Computed values

InGaZnO₄ in the amorphous state, O atom (bonded to 3 Ga; 2.72 Å from the defect) at an O vacancy (charge +2; the missing O was bonded to 1 In and 2 Ga; nearest metals In at 2.1 Å, Ga at 2.6 Å, Ga at 2.7 Å, Ga at 2.8 Å and Zn at 3.0 Å) by HSE06 on r²SCAN geometries (remark: such values missed their lab check; a learned potential made the glass; includes a lasting rearrangement of the glass) => ¹⁷O quadrupole coupling C_Q (eQV_zz/h) 4.91 MHz